Simulation summary

1. HfFe in P-6m2: GGA-PBE heat of formation 0.17 eV per atom
2. InGa3Se3S in P3m1, trigonal: vdW-DF (remark: doubtful: it includes the strain energy of another functional's geometry) heat of formation -0.58 eV per atom
3. K2CoNiF6 in P4/mmm, tetragonal: DFT-LDA (remark: doubtful: it includes the strain energy of another functional's geometry) heat of formation -2.24 eV per atom
4. BGaAl2Sb4 in Cm: r²SCAN heat of formation 0.00 eV per atom
5. Cs2CdSnBr5Cl in Amm2, orthorhombic: PBE+D3 heat of formation -1.76 eV per atom
6. HfNbO4 in Pmn21, orthorhombic: GGA-PBEsol heat of formation -2.90 eV per atom
7. Y2Re4SiGeC2 in Amm2, orthorhombic: GGA-PBEsol heat of formation -0.40 eV per atom
8. ZrRu2N3 in I4/mmm: DFT-LDA (remark: doubtful: it includes the strain energy of another functional's geometry) heat of formation -0.68 eV per atom